First-principles data

## amorphous In-Ga-O with In:Ga = 1:5, Ga atom (bonded to 5 O; 3.66 Å from the defect) at interstitial H (charge -1; as H on metal; nearest metals Ga at 1.5 Å, Ga at 3.0 Å, Ga at 3.0 Å, Ga at 3.2 Å and Ga at 3.3 Å)
HSE06 on r2SCAN geometries results
remark: such values missed their lab check; a learned potential made the glass; usually not the lowest form at this charge
⁷¹Ga quadrupole coupling C_Q (eQV_zz/h): 16.5 MHz

## α-quartz silicon(IV) oxide [P3₂21], Li–C defect pair (Liᵢ–C_O), charge 0, spin 1/2, about C1 symmetry, nucleus: Si with 3 O at 1.61 to 1.62 Å and 1 C at 1.83 Å, 1.83 Å from the atom with the most spin
HSE06 results
remark: the isotropic part lacks core polarization
eigenvalue of A(²⁹Si) closest to zero: 42.6 MHz
²⁹Si hyperfine parameter A_2 (principal values ordered by magnitude): 45.8 MHz
²⁹Si A-tensor eigenvalue of greatest magnitude: 47.0 MHz

## palladium incorporated substitutionally at one lattice site 1.9 Å into ferromagnetic cobalt from its (0001) surface
rev-vdW-DF2 results
remark: this method missed its lab check on pure metals
substitution energy of Pd for Co relative to solid Pd and ferromagnetic bulk Co: 0.49 eV
energy of segregation from the corresponding site 4.0 Å deep to this site (negative if favorable): 0.12 eV

## antiparallel bilayer of CdI₂-type ZnBr₂ on PtSe₂ with AbC BaC stacking, sites labeled bottom to top, uppercase for anions and lowercase for cations, strained to the same lattice parameter
HSE06 on r2SCAN+rVV10 geometries results
remark: not checked against measurements
E_VBM(Γ) − E_vac (top side): -6.009 eV
proportion of the valence-band-edge state localised in layer 1 from the bottom: 100 %
proportion of the valence-band-edge state localised in layer 2 from the bottom: 0.00 %
conduction band minimum (CBM) relative to the top-side vacuum level, at 0.44 of the way from Γ to M: -4.052 eV
CBM weight on layer 1 from the bottom: 98 %
CBM weight on layer 2 from the bottom: 2 %

## gas-phase reaction [Mg(Me-amd)2]2 → 2 Mg(Me-amd)2, Me-amd: N,N'-dimethylacetamidinato
PBE0-D3(BJ) results
remark: not checked against measurements
ΔS of reaction at T = 298 K and p = 1 bar: 189 J/(mol K)

## beta-Ga2O3 [C2/m], Be on Ga's site, on the Ga site with 4 O neighbours at a mean 1.84 Å, net spin 1 μB at charge 0 and 0 μB at charge -1
HISS + one-dimensional multiphonon theory with HSE06 coupling results
remark: the host also self-traps holes; from an extrapolated curve; near or past the s-wave limit, so it only shows fast capture; such values missed their lab check badly, and real capture can be far faster
direct multiphonon-emission cross section for valence-band hole capture at room temperature, q = -1: 2.2e-12 cm²

## beta-trisilicon tetranitride, Si–Si defect pair (Si_N–Si_N), charge +1, spin 1/2, on the N site with 3 Si at a mean 1.73 Å and the N site with 3 Si at a mean 1.73 Å, about C3 symmetry, nucleus: Si with 4 Si at 2.20 to 2.43 Å, part of the defect, 2.43 Å from the atom with the most spin
r2SCAN on HSE06 geometries results
remark: this charge is never the stable one
integrated spin magnetization in the atom's Voronoi volume: 0.299 electrons

## Si-O bond scission in Si(OH)₃-OGa(OH)₂(H₂O) (Ga silicate cluster model) by aqueous F⁻, 3 additional explicit water molecules, 1 M etchant, associative mechanism
LC-ωPBE-D3(BJ)/SMD//B3LYP-D4 results
remark: this method missed its lab check; a lower path may exist; the metal has fewer neighbors than in many solids, so may react far more easily than its film; the metal may hold too few waters; forms with a further bridge, which can be much lower, were left out
maximum Gibbs energy rise from the reactants or any minimum to a later transition state at 25 °C: 65.3 kJ mol⁻¹
base-10 logarithm of the per-bond Eyring rate in s⁻¹ at 25 °C and an etchant concentration of 1 mol L⁻¹: 1.3